| Formula | Space group | Case | Theory | Remark | Result |
|---|---|---|---|---|---|
| TaNbCo | Fmmm | Zn_Co, 1 out of 12 | DFT (r2SCAN) | - | unit-cell parameter a 4.968 Å; unit cell dimension b 8.549 Å; unit-cell parameter c 8.743 Å; mean dopant-site bond length (CN = 10) 2.638 Å; relative variation of the volume per atom 0.782 % |
| Pd2Te3 | R-3 | - | BEEF-vdW | doubtful: it includes the strain energy of another functional's geometry | heat of formation -0.27 eV atom⁻¹ |
| AgGaBr2I2 | P1 | Ag_I^× (site 2 of 2), cell size N_atoms = 30 | hybrid DFT (HSE06) | - | average displacement of first-nearest-neighbor atoms away from the defect site -0.689 Å; max. displacement of host atoms 0.950 Å |
| V2MoFe | Fm-3m | (110) facet, film 8.3 angstroms in thickness | HISS+SOC | - | electronic density of states near the Fermi level (within about 0.2 eV) 0.483 states/eV per atom |
| NbWIrO9 | P3 | W_i^×, 36-atom cell, chemical potentials of the pure elements | DFT (PBEsol) | - | defect formation enthalpy ΔHf -6.47 eV |
| Ba2MgAsSb | - | thin (100)-oriented layer, thickness: approx. 10 Å, indexing: ordered cell, substitution: Ca for outermost Ba | PBEsol+D3(BJ) | - | theoretical VBM–CBM gap 0.95 eV |
| CoB2O4 (cobalt metaborate) | C2/c | Ga_Co, Ga doping level: 25% | HISS | not the ground state; doubtful | theoretical largest Eg near the Fermi energy 2.923 eV |
| BaAg2InSn | Imm2 | - | DFT (PBEsol) | - | θD from elastic constants 177.5 K |
| Pt3SSe3Te2 | Cm | Br_Te (site 2 of 2), 1 out of 12 | r2SCAN+D3(BJ) | - | substitutional energy 0.44 eV |
| NiAg2Al4 | I4mm | (100) facet, film 7.1 angstroms in thickness | HSEsol | doubtful: the cells may differ in a second way, such as a distortion that only some of them made, so their differences needn't come from the stated change | work function 4.28 eV |
| SrNi4In2 | I4/mcm | (100) facet, film 7.8 angstroms in thickness | DFT (r2SCAN) | - | theoretical VBM–CBM gap 0.00 eV |
| V6Mo2Mn | C2/m | (010) facet, film 4.3 angstroms in thickness | DFT (r2SCAN) | - | surface energy 2.91 J/m^2 |